Calculated properties

Within PBEsol, Na2CdSnSTe3 [Cm, monoclinic] (on the lattice of Na2ZnSnSTe3) is found to have a lowest q = 0 optical phonon frequency ν_opt (minus sign if imaginary) of 26.77 cm⁻¹. BSF [P2_1/m, monoclinic] was studied in rVV10, where its lowest q = 0 optical phonon frequency ν_opt (minus sign if imaginary) equals 85.18 cm⁻¹. K2NiF4-type Ba2ZrO4 (-1.5% biaxial strain in the (001) plane) was studied in HSE06, where its lowest q = 0 optical phonon frequency ν_opt (minus sign if imaginary) equals 84.88 cm⁻¹. Within PET-OMAD-S (machine-learned potential), GaAl3SbAs3 [R3m, rhombohedral] (-3.6% uniaxial strain along [1-100], other dimensions held) is found to have a lowest q = 0 optical phonon frequency ν_opt (minus sign if imaginary) of 41.57 cm⁻¹. Within SevenNet-0 (machine-learned potential), Ti4Cd3 [P6/mmm] is found to have a lowest q = 0 optical phonon frequency ν_opt (minus sign if imaginary) of 72.73 cm⁻¹. HfZrIn [P4/nmm, tetragonal] (-3.6% biaxial strain in the (110) plane) was studied in PET-OMat-S (machine-learned potential), where its lowest q = 0 optical phonon frequency ν_opt (minus sign if imaginary) equals 65.34 cm⁻¹. Within PBEsol, CsAgO2 [Pmmm, orthorhombic] is found to have a lowest q = 0 optical phonon frequency ν_opt (minus sign if imaginary) of 56.06 cm⁻¹. Within PET-OMat-S (machine-learned potential), Cd3HgS4 [Cmmm, orthorhombic] is found to have a lowest q = 0 optical phonon frequency ν_opt (minus sign if imaginary) of -119.0 cm⁻¹. Within MACE-MPA-0 (machine-learned potential), HfV2Rh9 [P-3m1, trigonal] (+0.8% biaxial strain in the (0001) plane) is found to have a lowest q = 0 optical phonon frequency ν_opt (minus sign if imaginary) of 81.76 cm⁻¹. Cd5ZnSSe5 [R3, rhombohedral] (+0.5% biaxial strain in the (0001) plane) was studied in PBEsol, where its lowest q = 0 optical phonon frequency ν_opt (minus sign if imaginary) equals 36.36 cm⁻¹. Within r²SCAN, SrNb2O6 [C2/m, monoclinic] is found to have a lowest q = 0 optical phonon frequency ν_opt (minus sign if imaginary) of 111.1 cm⁻¹, a mean high-frequency relative permittivity of 3.850 and a mean long-wavelength refractive index of 1.962. Within PET-MAD-S 1.6 (machine-learned potential), KGaSe2 [I4/mcm, tetragonal] (on the lattice of KGaPo2) is found to have a lowest q = 0 optical phonon frequency ν_opt (minus sign if imaginary) of -45.91 cm⁻¹. Co2IrZn [P4/mmm, tetragonal] was studied in PBEsol, where its lowest q = 0 optical phonon frequency ν_opt (minus sign if imaginary) equals 124.4 cm⁻¹. Xe [P6_3/mmc, hexagonal] (at 1.5 GPa) was studied in rVV10, where its lowest q = 0 optical phonon frequency ν_opt (minus sign if imaginary) equals 34.48 cm⁻¹. Within PBEsol, KAgTe [P4/nmm, tetragonal] is found to have a lowest q = 0 optical phonon frequency ν_opt (minus sign if imaginary) of 16.50 cm⁻¹. Within Stillinger-Weber (force field), 8H-ZnS [P6_3mc, hexagonal] is found to have a lowest q = 0 optical phonon frequency ν_opt (minus sign if imaginary) of 29.61 cm⁻¹.